formula, symmetry, system, method, remark, result, experimental value
tetragonal PtRh5Hf2B, P4/mmm, -, DFT (r2SCAN), -, cell volume per atom 14.4 A^3/atom, -
TlSn2Br5, I4/mcm, (102) surface, DFT (r2SCAN), -, valence band maximum below the vacuum level 6.47 eV, -
cubic BeTe, F-43m, -, TASK, -, calculated VBM–CBM gap 3.13 eV, band gap = 2.8 eV
Ag4MoO4, I-4, carriers: holes, "HSE06 with spin-orbit coupling where it matters, averaged at 300 K, over all directions", -, ⟨m_h*⟩ (HSE06) 0.22 m0, -
AgFeV2O7, P-1, -, Boltzmann equation in r2SCAN+U, without scattering by spins, "κ_L,max/κ_L,min at 300 K from the r²SCAN+U phonon BTE 1.08; lowest directional κ_L at 300 K (r2SCAN+U, phonon BTE) 1.63 W m-1 K-1; κ_l,avg at T = 300 K from r²SCAN+U 1.70 W m-1 K-1", -
cubic SnCa3Br3, Pm-3m, -, G₀W₀@r2SCAN, -, quasiparticle band narrowing at the Fermi energy (G₀W₀ on top of r²SCAN) 11 %; occupied band width W_occ (G0W0 starting from r²SCAN) 0.87 eV; quasiparticle renormalization factor Z at E_F from G₀W₀ on top of r²SCAN 0.53, -
TaCu3Po4, Pc, -, hybrid DFT (HSE06), -, calculated VBM–CBM gap 0.00 eV, -
Cs9AuO, Cmmm, (061) surface, DFT (r2SCAN), -, surface energy per unit area 0.08 J/m^2, -
Ta2CN, P63/mmc, -, DFT (r2SCAN), -, net spin moment 0.00 Bohr magnetons per atom, -
monoclinic TiMnGdNaO6(010) surface, Pc, -, DFT (r2SCAN), -, surface energy per unit area 1.19 J/m^2, -
orthorhombic ZrGd2O5, Cmcm, -, Boltzmann equation in r2SCAN, without scattering by spins, "κ_ph anisotropy ratio (max/min, 300 K, r2SCAN-BTE) 1.66; lattice contribution to the thermal conductivity along the least conducting axis at 300 K, calculated by solving the BTE with the r²SCAN functional 6.52 W m-1 K-1; average κ_L (r2SCAN, 300 K) 9.1 W m-1 K-1", -
monoclinic Te2Se, C2, -, r2SCAN+D3, -, compression modulus 22 GPa, -
cubic CsGe, P-43n, temperature: 300, DFT (r2SCAN), -, "c-axis phonon thermal conductivity κ_ph at T = 300 K (Boltzmann transport equation, r²SCAN meta-GGA) 0.32 W m-1 K-1", -
tetragonal AlBaN, P4/nmm, -, vdW-DF3-opt2, -, net spin moment 0.00 Bohr magnetons per atom, -
hexagonal YB, P63/mmc, -, DFT-LDA, -, formation energy -0.46 eV per atom, -
SrAs, P-62m, -, r2SCAN+rVV10, -, formation energy -1.30 eV per atom, -